Computed values

monoclinic ordered SrSe0.2S0.8 (C2/m), evaluated at temperature T = 600 K | r²SCAN+rVV10 | lattice thermal conductivity: 3.7 W/(m K) | isotopically pure lattice thermal conductivity: 3.7 W/(m K) | lattice thermal conductivity in 100 nm grains: 2.6 W/(m K) | lattice thermal diffusivity: 2.5 mm²/s | isochoric heat capacity: 1.47 MJ/(m³ K) | heat capacity weighted anharmonic linewidth percent of frequency: 2.6
rhombohedral Au3K3Sb2 (R-3m) | r²SCAN+rVV10 (remark: without LO-TO splitting) | highest zone-center phonon frequency: 191 cm⁻¹
monoclinic V3RhO9 (C2/c) | HSE06 | electronic permittivity: 4.80 | refractive index: 2.19 | birefringence: 0.023 | reflectance below the gap: 0.139 | electronic polarisability: 26.2 Å³ per formula unit
hafnon (HfSiO4) | r2SCAN | band gap's slope at 300 K: -0.62 meV/K | band gap's zero point shift: -633 meV | band gap's shift at 300 K: -725 meV | band gap's change from 0 to 300 K: -92 meV | mean electronic permittivity: 3.70 [observed: HfSiO4 (phase not stated): electronic permittivity = 3.8]
KHoS2 (R-3m), holes | HSE06 | Seebeck coefficient at 900 K (doping 1e+18 per cm³): 709 μV/K | Seebeck coefficient at 900 K (doping 1e+19 per cm³): 511 μV/K | Seebeck coefficient at 900 K (doping 1e+20 per cm³): 315 μV/K | Seebeck coefficient at 900 K (doping 1e+21 per cm³): 144 μV/K
Na2PtC2 (P-3m1), holes | HSE06 with spin–orbit coupling | Seebeck coefficient at 600 K (doping 1e+18 per cm³): 584 μV/K | Seebeck coefficient at 600 K (doping 1e+19 per cm³): 508 μV/K | Seebeck coefficient at 600 K (doping 1e+20 per cm³): 315 μV/K | Seebeck coefficient at 600 K (doping 1e+21 per cm³): 136 μV/K
tetragonal TiBa3S5 (I4/mcm), evaluated at temperature T = 300 K | r²SCAN+rVV10 | lattice thermal conductivity (a): 0.87 W/(m K) | lattice thermal conductivity (b): 0.87 W/(m K) | lattice thermal conductivity (c): 0.85 W/(m K)
YBi2O4F (P4/mmm), holes | HSE06 with spin–orbit coupling | Seebeck coefficient at 900 K (doping 1e+18 per cm³): 774 μV/K | Seebeck coefficient at 900 K (doping 1e+19 per cm³): 576 μV/K | Seebeck coefficient at 900 K (doping 1e+20 per cm³): 377 μV/K | Seebeck coefficient at 900 K (doping 1e+21 per cm³): 180 μV/K
orthorhombic AuNaO2 (Cmcm) | r2SCAN | vibrational free energy (50 K): 55 meV/atom | vibrational free energy (100 K): 52 meV/atom | vibrational free energy (200 K): 37 meV/atom | vibrational free energy (298 K): 15 meV/atom | vibrational free energy (600 K): -93 meV/atom | vibrational free energy (1000 K): -291 meV/atom
triclinic FeNi2GeO6 (P1) | r²SCAN+U and HSE06 (remark: signs depend on the cell's orientation) | piezoelectric stress coefficient (e11): -0.29 C/m² | piezoelectric stress coefficient (e12): 0.25 C/m² | piezoelectric stress coefficient (e13): 0.10 C/m² | piezoelectric stress coefficient (e14): -0.10 C/m² | piezoelectric stress coefficient (e15): 1.01 C/m² | piezoelectric stress coefficient (e16): 0.39 C/m²
tetragonal In5AgTe4Se4 (P-42m) | r²SCAN and r²SCAN+rVV10 | electronic permittivity: 8.63 | ionic permittivity: 3.58 | refractive index: 2.94 | birefringence: 0.024 | reflectance below the gap: 0.242 | electronic polarisability: 75.9 Å³ per formula unit
tetragonal Nb7BaO9 (P4/mmm) | r2SCAN | thermal expansion at 300 K (a): 5.7 ppm/K | thermal expansion at 300 K (b): 5.7 ppm/K | thermal expansion at 300 K (c): 7.3 ppm/K